We ran DFT (r2SCAN) on ytterbium nickel borocarbide (I4/mmm) and found that its heat of formation is -0.51 eV atom⁻¹.
When copper dichromate (C2) is calculated with r²SCAN+U (remark: the magnetic order is undecided), the maximum local moment m_max is 0.66 Bohr magnetons, the net magnetization is 0.09 T and the ferromagnetic stabilization energy relative to the lowest competing magnetic order is 0.0 meV per magnetic atom.
When boron-doped diamond (C) with [B] = 10^19.7 cm⁻³ grown at 1700 °C is calculated with VASP (PBEsol), the log10 hole carrier concentration (cm-3) is 18.77, the log₁₀ of the solute saturation concentration in cm⁻³ is 20.32 and the chemical-potential supersaturation is -0.574 eV.
When orthorhombic bismuth selenide is calculated with r²SCAN+rVV10, the density is 7.65 g/cc, the formation energy with respect to competing phases is 11 meV/atom and the cohesive energy Ec is 3.07 eV atom⁻¹. As measured, Bi2Se3 (R-3m) has a density of 7.27 g/cm³ (solid at its melting point) and a cohesive energy of 2.62 eV per atom (heats of formation).